Calculated properties

r2SCAN run on TaRuP (Pnma), (112) surface finished: work function = 4.5 eV
r2SCAN run on monoclinic bismuth oxide, without spin polarization finished: density = 9.27 g/cm³, cohesive energy = 3.90 eV/atom; vs experiment: Bi2O3 (P21/c): cohesive energy 3.61 eV per atom (heats of formation); Bi2O3 (α (bismite), P21/c): density 9.371 g/cm³ (298 K, X-ray density)
r2SCAN+rVV10 run on SeTa (R-3m) finished: volume = 21 Å³ per atom
r2SCAN run on ordered PdIn0.5Al0.5 (P4/mmm) finished: magnetic moment = 0.0 μB per atom